| formula | case | theory | remark | Y 3d5/2 binding energy shift relative to the substrate peak [eV] | ΔBE_initial(Y 3d5/2) vs. substrate peak [eV] | Y 3d5/2 XPS shift due to final-state effects, measured from the substrate's own peak [eV] |
|---|---|---|---|---|---|---|
| clean bixbyite Y2O3(111) surface | surface Y atom (bonded to 5 O, and to O of the adsorbate; 0.8 Å below the adsorbate-free surface's top heavy atom; one of 2 alike) beside reacted MeOH (split into CH3O (on Y) and H (on O)), coverage 0.52 per nm² | r²SCAN ΔSCF on r²SCAN+rVV10 geometries | its lab check passed, but had no case like this; other products may be lower; less sure for a transition metal in a compound | 0.30 | 0.13 | 0.17 |